First-principles data

Calculations on NiCo$_{3}$Ta$_{2}$ (space group #166) with LDA (remark: doubtful: it includes the strain energy of another functional's geometry) yield an enthalpy of mixing ΔH$_{mix}$ from the Fd$\bar{3}$m end members TaCo$_{2}$ and TaNi$_{2}$ of -34.44 meV/atom.